When Y substituting for B in free-standing single-layer h-BN is calculated with r2SCAN+rVV10, the favored charge state with the Fermi energy at the gap centre is 0.00 e. When substitutional Si on the W site next to S vacancy in freestanding 2H-WS2 monolayer is calculated with DFT-HSE06, the favored charge state with the Fermi energy at the gap centre is 0.00 e, the highest stable charge state is 1 e and the lowest thermodynamically stable charge state is -1 e. We ran rev-vdW-DF2 on Co on Mo's site beside a vacancy of Se in free-standing monolayer 2H-MoSe2 and found that its favored charge state with the Fermi energy at the gap centre is 0.00 e. When an adatom of Re on free-standing monolayer 2H-MoS2 is calculated with r2SCAN+rVV10, the favored charge state with the Fermi energy at the gap centre is 0.00 e.